| Formula | Symmetry | Case | Method | Remark | Substitution energy [eV] |
|---|---|---|---|---|---|
| Nb2WCN2 | Amm2, no. 38 | Nb-site Bi (Bi_Nb) (next to 2 C and 4 N), 1 of 10 replaced | SevenNet-l3i5 (machine-learned potential) | - | 5.66 |
| boron phosphide | Imm2, no. 44 | P-site Sn (Sn_P), -1.2% (110) epitaxial strain, dopant fraction 1/16 | PBE | doubtful | 3.81 |
| Al8As7Sb | C2, no. 5 | Al-site Zn (Zn_Al) (site 2 of 4), 1 of 16 replaced | PBEsol+D3(BJ) | doubtful: it includes the strain energy of another functional's geometry | 1.10 |
| TaNbN2 | Cmc2_1, no. 36 | Ta-site Hf (Hf_Ta), 1 of 8 replaced | vdW-DF-cx | doubtful: it includes the strain energy of another functional's geometry | -0.44 |
| Sc4Ir7Si6 | Im-3m, no. 229 | Si-site Al (Al_Si), 1 of 12 replaced | PET-OMat-S (machine-learned potential) | - | 0.44 |
| silver aluminum telluride | Pm, no. 6 | Ag-site Ni (Ni_Ag) (site 2 of 4), 1 of 8 replaced | PBE | doubtful: it includes the strain energy of another functional's geometry | -0.16 |
| InGaPSb | P3m1, no. 156 | In-site Cd (Cd_In), 1 of 9 replaced | SevenNet-0 (machine-learned potential) | - | 0.02 |
| Pt5S3Se7 | P3m1, no. 156 | Se-site As (As_Se) (site 6 of 7), 1 of 21 replaced | rev-vdW-DF2 | - | 0.14 |
| Si3Ge5 | P-43m, no. 215 | Si-site Al (Al_Si), 1 of 12 replaced | MACE-MPA-0 (machine-learned potential) | - | 0.16 |
| Ga3AlN2P2 | P3m1, no. 156 | N-site C (C_N) (next to 3 Al and 1 Ga), 1 of 8 replaced | PBE+D3(BJ) | doubtful: it includes the strain energy of another functional's geometry | 1.74 |
| LiHg3 | P6_3/mmc, no. 194 | Li-site Cu (Cu_Li), +1.2% (0001) epitaxial strain, dopant fraction 1/6 | optB88-vdW | doubtful: it includes the strain energy of another functional's geometry | 1.49 |
| willemite-II silicon nitride | - | N-site Ge (Ge_N), 1 of 16 replaced | PBE+D3 | doubtful: it includes the strain energy of another functional's geometry | 7.01 |